hexagonal Al1 Ga2 Ti6 [P6_3/mmc] by r2SCAN meta-GGA -> ρ_calc 5.15 g cm⁻³, decomposition energy (negative if stable) 4 meV atom⁻¹, cohesive energy E_c 4.58 eV/atom, DOS at the Fermi level 0.59 per eV per atom
monoclinic Ca2 Fe3 O12 Sb2 [C2/m] by r2SCAN+U -> atomic volume 13.0 Å³/atom
rhombohedral Er1 Li1 S2 [R-3m] by rev-vdW-DF2 -> ρ_calc 5.05 g cm⁻³, decomposition energy (negative if stable) -56 meV atom⁻¹
hexagonal Se2 Ta1 Tl1 [P-6m2] by r2SCAN meta-GGA -> net spin moment 0.00 μB/atom